Simulation summary

Crystal; Space group; System; Method; Remark; Formation energy [eV]
SrLaAuIn; F4̄3m; V_Sr[0], 32-atom cell, from the pure elements; DFT-HSE06; doubtful: it includes the strain energy of another functional's geometry; 2.3